DFT results

amorphous indium gallium zinc oxide with an atomic ratio of In:Ga:Zn = 5:1:6, defect-free / LAK on r²SCAN geometries (remark: such values missed their lab check, which had only other elements; a learned potential made the glass) / ¹¹⁵In C_Q magnitude averaged over sites and over 4 quenched models 196 MHz / average magnitude of the ¹¹⁵In quadrupole coupling constant C_Q, lowest of 4 melt-quenched structures 181 MHz / largest site-averaged ¹¹⁵In C_Q magnitude among 4 quenched models 218 MHz / scatter (1σ) of the mean size of the quadrupole coupling C_Q of ¹¹⁵In (over 4 quenched samples) 17 MHz
1T-hafnium disulfide, B-for-Hf substitution / HSE06 / shortest B–S bond length, q = +1 1.83 angstrom / boron displacement from the lattice site in the +1 charge state 1.34 angstrom / shortest B–S bond length, q = -1 1.84 angstrom / boron displacement from the lattice site in the -1 charge state 1.23 angstrom